{"formula": "LiYMo6Se8", "sg": "P1", "xc": "r2SCAN", "K0 [GPa]": 69}
{"formula": "(221)-oriented TiRu3 surface", "sg": "Pm-3m", "xc": "r2SCAN", "workfunction [eV]": 4.4}
{"formula": "Fe5GeB2", "sg": "I4/mcm", "xc": "r2SCAN", "shear modulus G [GPa]": 114, "Young's modulus of elasticity [GPa]": 287}
{"formula": "(11-20)-oriented cadmium cyanamide surface", "sg": "R-3m", "xc": "r2SCAN", "surface energy [J m-2]": 0.6}
{"formula": "Nb9O", "sg": "P-3m1", "xc": "r2SCAN", "mass density [g/cm³]": 8.35, "E_hull (compound itself excluded from the hull) [meV/atom]": 43, "E_coh per atom [eV atom⁻¹]": 6.47, "total DOS at the Fermi energy [per eV per atom]": 0.91}
{"formula": "Ba3Y2MoO9", "sg": "Immm", "xc": "HSE06", "computed smallest direct gap [eV]": 2.78, "computed Eg (with SOC) [eV]": 2.76}
{"formula": "C2AS", "sg": "P2_1", "xc": "r2SCAN+U ΔSCF, scaled to measurement", "estimated lowest 4f→5d absorption energy of Ce³⁺ [eV]": 3.45}
{"formula": "Ti19Ge4N16", "sg": "R-3m", "xc": "r2SCAN", "V/N [Å³/atom]": 11}
{"formula": "TaPt3", "sg": "Pm-3m", "xc": "PBEsol", "mass density [g/cm³]": 20.62, "E_hull (compound itself excluded from the hull) [meV/atom]": 184, "total DOS at the Fermi energy [per eV per atom]": 1.33}
{"formula": "FePd4", "sg": "C2/m", "xc": "r2SCAN", "K0 [GPa]": 175}
{"formula": "Ag3TaF8", "sg": "P1", "xc": "r2SCAN+rVV10", "V/N [Å³/atom]": 13}
{"formula": "Ta3NbSn", "sg": "P4/nmm", "xc": "r2SCAN", "computed bandgap energy [eV]": 0.0}
{"formula": "ZrBe2", "sg": "P6/mmm", "xc": "r2SCAN", "V/N [Å³/atom]": 14}
{"formula": "Ag2PO3F", "sg": "C2/c", "xc": "r2SCAN", "enthalpy of formation [eV atom⁻¹]": -1.6}
{"formula": "AgCd2AlS4", "sg": "I-42m", "xc": "DD-RSH-CAM with spin-orbit coupling", "computed bandgap energy [eV]": 3.1}
{"formula": "CuSc4Nb5O20", "sg": "P2/c", "case": "(100) surface", "xc": "r2SCAN", "E_ads(H) on an anion [eV]": -2.01}
{"formula": "Li2BeSiSe4", "sg": "I-4", "xc": "r2SCAN", "energy separation to the next conduction band at the CBM [eV]": 0.59, "minimum splitting between the top two valence bands near the VBM [eV]": 0.23, "minimum eigenvalue of the hole effective-mass tensor [mₑ]": 0.54, "largest principal effective mass of holes [mₑ]": 0.89, "energy separation between the VBM and the opposite-spin valence band edge [eV]": 0.00, "energy separation between the highest and second-highest valence bands at the VBM k-point [eV]": 0.29}
{"formula": "Zr9C6As4", "sg": "R-3m", "xc": "r2SCAN", "V/N [Å³/atom]": 16}
{"formula": "chalcopyrite cadmium silicon arsenide", "xc": "r2SCAN+rVV10", "K0 [GPa]": 71}
{"formula": "TaW3N6", "sg": "Pmn2_1", "xc": "r2SCAN", "enthalpy of formation [eV atom⁻¹]": -0.7}
{"formula": "Ga2Ge2AsTe", "sg": "R3m", "xc": "G0W0 from r2SCAN (with r2SCAN's spin-orbit coupling added)", "computed G0W0+SOC direct band gap [eV]": 1.08, "computed energy of the minimum direct gap above Eg in G₀W₀ with SO coupling [eV]": 0.33}
{"formula": "nickel orthosilicate", "sg": "Fd-3m", "xc": "HSE06", "magnetic moment per atom [μB per atom]": 0.0}
{"formula": "Cu2SiO3", "sg": "Pnma", "xc": "HSE06", "computed smallest direct gap [eV]": 2.94}
{"formula": "Nb2AgC", "sg": "P-3m1", "xc": "r2SCAN", "enthalpy of formation [eV atom⁻¹]": -0.3}
{"formula": "B25C6N25", "sg": "Pm", "xc": "the study of doping limits (r2SCAN+rVV10, against HSE06's band edges)", "n-type Fermi-level limit below EC [eV]": -2.20, "p-type Fermi level limit above Ev [eV]": -2.99, "max(n-type doping limit below CBM, p-type doping limit above VBM) [eV]": -2.20}
{"formula": "RbGaH3", "sg": "P-62m", "xc": "DD-r2SCANH with spin-orbit coupling", "computed bandgap energy [eV]": 5.2}
{"formula": "Ca5Y2O7", "sg": "I4/mmm", "xc": "HSE06", "magnetic moment per atom [μB per atom]": 0.0}
{"formula": "Y3CoSi5", "sg": "P-62m", "xc": "r2SCAN+rVV10", "remark": "the magnetic order is undecided", "magnetic moment per atom [μB per atom]": 0.0}
{"formula": "FeCo8", "sg": "P-31m", "xc": "r2SCAN", "magnetic moment per atom [μB per atom]": 1.9}
{"formula": "delafossite palladium cobaltate", "xc": "two-component LDA", "bulk positron lifetime [ps]": 119}
{"formula": "Ti7TcO16", "sg": "C2/c", "xc": "r2SCAN", "V/N [Å³/atom]": 12}
{"formula": "GdIn11Ge6Te35Se", "sg": "P1", "xc": "r2SCAN+rVV10", "remark": "the magnetic order is undecided", "magnetic moment per atom [μB per atom]": 0.1}